Simulation summary

Co5Pt6 in Immm by HSEsol (remark: doubtful: it relaxed to a cell whose proportions differ from the given one's by over 8%) → DOS near E_F (about ±0.4 eV) 0.366 states/eV per atom, spin polarization around the Fermi energy -30.76 %, highest spin magnetic moment among all atomic sites 2.453 μB
TaW3SSe7 in P3m1 by r²SCAN+rVV10 → DOS near E_F (about ±0.4 eV) 0.197 states/eV per atom